{"formula": "orthorhombic HfO2 (space group Pbca, antipolar)", "case": "-1% biaxial strain relative to the polar phase's (101) plane, lowest-energy orientation for this phase", "xc": "HSE06 on r2SCAN+rVV10 geometries", "remark": "not checked against measurements", "relative energy with respect to the ferroelectric Pca2_1 film [meV per formula unit]": -19.3}